Computed values

## Ga1 S8 Ti2 V2 (space group Imm2, #44)
DFT (r2SCAN) results
bulk over shear modulus: 1.72
longitudinal sound speed: 5.93 km/s
transverse sound speed: 3.40 km/s
mean sound speed: 3.77 km/s
Debye temperature: 423 K
minimum lattice thermal conductivity: 1.0 W/(m K)

## Al1 Ru5 Si2 Zr2 (space group P4/mbm, #127)
DFT (r2SCAN) results
remark: metallic, and in good metals electrons carry most of the heat
bulk over shear modulus: 1.97
longitudinal sound speed: 6.50 km/s
transverse sound speed: 3.58 km/s
mean sound speed: 3.99 km/s
Debye temperature: 481 K
minimum lattice thermal conductivity: 1.3 W/(m K)

## B6 Ta1 Ti2 V2 (space group Cmmm, #65)
DFT (r2SCAN) results
remark: metallic, and in good metals electrons carry most of the heat
bulk over shear modulus: 1.15
longitudinal sound speed: 9.06 km/s
transverse sound speed: 5.76 km/s
mean sound speed: 6.33 km/s
Debye temperature: 888 K
minimum lattice thermal conductivity: 2.5 W/(m K)

## As2 Ca4 Te1 (space group Fd3̄m, #227)
r²SCAN+rVV10 results
bulk over shear modulus: 4.06
longitudinal sound speed: 4.01 km/s
transverse sound speed: 1.73 km/s
mean sound speed: 1.95 km/s
Debye temperature: 178 K
minimum lattice thermal conductivity: 0.39 W/(m K)

## Au4 Mg2 Pd1 Zn1 (space group P4/mmm, #123)
DFT (r2SCAN) results
remark: metallic, and in good metals electrons carry most of the heat
bulk over shear modulus: 4.47
longitudinal sound speed: 3.53 km/s
transverse sound speed: 1.46 km/s
mean sound speed: 1.66 km/s
Debye temperature: 194 K
minimum lattice thermal conductivity: 0.55 W/(m K)

## Co1 Cu1 Sc6 (space group I4/mmm, #139)
DFT (r2SCAN) results
remark: metallic, and in good metals electrons carry most of the heat
bulk over shear modulus: 1.78
longitudinal sound speed: 5.53 km/s
transverse sound speed: 3.13 km/s
mean sound speed: 3.48 km/s
Debye temperature: 376 K
minimum lattice thermal conductivity: 0.86 W/(m K)

## Ge1 Si3 Te4 Y8 (space group R3̄m, #166)
r²SCAN+rVV10 results
remark: metallic, and in good metals electrons carry most of the heat
bulk over shear modulus: 1.53
longitudinal sound speed: 4.84 km/s
transverse sound speed: 2.86 km/s
mean sound speed: 3.17 km/s
Debye temperature: 313 K
minimum lattice thermal conductivity: 0.65 W/(m K)

## Au1 Rb1 Se2 (space group P4/mbm, #127)
r²SCAN+rVV10 results
bulk over shear modulus: 1.95
longitudinal sound speed: 2.68 km/s
transverse sound speed: 1.48 km/s
mean sound speed: 1.65 km/s
Debye temperature: 160 K
minimum lattice thermal conductivity: 0.33 W/(m K)